CoPt3Se6 in R-3 | OFR2 | volume: 19.8 Å³ per atom
Hf2 Se4 Sn1 Te2 in P3m1, Zr atom occupying a Hf lattice site (ZrHf) (next to 3 Se and 3 Te), substituted fraction x = 1/8 | LDA | density of states within about 0.4 eV of the Fermi level: 0.227 states/eV per atom
Y3Cu2Al in P4/mmm, neutral Cu-on-Al antisite, 24-atom cell | r2SCAN | density of states within about 0.4 eV of the Fermi level: 0.656 states/eV per atom
Cs2RbFeF6 in Fm-3m, (110) surface, 9.7 Å film | HSE06 | ionization potential: 7.33 eV
RuO2 in Pa-3 | r2SCAN | density of states within about 0.4 eV of the Fermi level: 0.509 states/eV per atom
bixbyite indium(III) oxide in Ia-3, Bi atom occupying an In lattice site (BiIn) (site 1 of 2), substituted fraction x = 1/16 | SOGGA11 | substitution energy: 1.52 eV
ordered NiTe0.5Se1.5, neutral Ni vacancy (VNi) (next to 4 Se and 2 Te) in a sheet, 36-atom cell, chemical potentials of the pure elements | HSE06 (remark: doubtful: it includes the strain energy of another functional's geometry) | defect formation energy: 1.68 eV
L10 VIr in P4/mmm, Mo substituting for V, 1 in 16 | optB88-vdW (remark: doubtful: it includes the strain energy of another functional's geometry) | substitution energy: 0.49 eV
vanadium dioxide(110) in I4/m, film 14.1 angstroms in thickness | PBEsol | density of states within about 0.2 eV of the Fermi level: 0.365 states/eV per atom | spin polarisation near the Fermi level: 99.12 % | largest spin moment on one atom: 0.917 μB
In1 La6 Sn2(10-10) in P-62m, film 22.6 angstroms in thickness | PBEsol | work function: 2.91 eV
Co2 Fe2 Pd1, thin film exposing the (101) face, ~11 Å thick, indexed on the ordered crystal's axes | PBEsol+DMFT | largest lasting moment of a d shell in the paramagnet: 2.737 μB | largest instantaneous moment of a d shell: 2.896 μB
F4 Fr2 Ni1 in I4/mmm | PET-MAD-S 1.6 (machine-learned potential) | volume: 24.9 Å³ per atom
Au1 V1(010) in P21/m, film 8.2 angstroms in thickness | PBEsol+D3(BJ)-ATM | surface energy: 2.36 J/m²
La3YAu4Ge4 in C2/m | PBEsol | volume: 22.5 Å³ per atom
Hg2 Mg1 Te3(010) in Imm2, film 6.9 angstroms in thickness | HSE06 | calculated band gap: 1.98 eV
Hf2 Mg3 in R-3m, Ti atom occupying a Hf lattice site (TiHf), substituted fraction x = 1/14 | rMS-RPBEl | density of states within about 0.4 eV of the Fermi level: 0.649 states/eV per atom
LaCrOSe2 in C2/m, (010) surface, 7.7 Å film | MACE-MPA-0 (machine-learned potential) | surface energy: 0.74 J/m²
H2FePO5 in C2/c, N substituting for O (next to 2 H), 3.33% N | TASK (remark: not the ground state) | net spin moment of the cell: 28.95 μB | largest spin moment on one atom: 4.305 μB
Zr3Ti3C2N4 in Pmm2, Hf substituting for Zr (next to 6 N), 8.33% Hf | HSE03 | density of states within about 0.4 eV of the Fermi level: 0.273 states/eV per atom
GaBNP in P3m1, (11-20) surface, 7.9 Å film | HSE12s+SOC | electron affinity: 3.49 eV
Ba1 Cu1 Sn1(110) in C2/m, film 8.3 angstroms in thickness | PBEsol | density of states within about 0.2 eV of the Fermi level: 0.772 states/eV per atom
Fe1 Sc1 Zr2 in P4mm, Ta atom occupying a Zr lattice site (TaZr) (13-fold site), substituted fraction x = 1/16 | r2SCAN | density of states within about 0.4 eV of the Fermi level: 0.825 states/eV per atom
P2 S6 Ti1 in R3, neutral S vacancy (VS) (site 1 of 2), supercell size: 36 atoms | r2SCANh | calculated widest gap near the Fermi level: 1.846 eV | calculated gap between filled and empty levels: 1.846 eV
BaSr3Sb2O in I4mm, (100) surface, 9.9 Å film | PBEsol | electron affinity: 2.13 eV